At the SevenNet-l3i5 (machine-learned potential) level, trigonal VTaNbC3 (P3m1) shows a wavenumber of the lowest-lying optical phonon at the Brillouin zone centre (negative if imaginary) of 93.87 cm^-1.
According to MACE-MPA-0 (machine-learned potential), tetragonal strontium aluminum niobate (I4/m) (remark: without LO-TO splitting) has an ω_max(Γ) of 792 cm^-1.
At the GLLB-SC level, Al3B5N8 (Cm) (+2% uniaxial strain along [100], other dimensions held) (remark: doubtful) shows a reciprocal of the direction-averaged inverse hole effective mass of 0.744 m_0.
At the DFT-PBE level, hexagonal Hf9WCr3As (P63/mmc) shows a heat of formation of -0.17 eV/atom.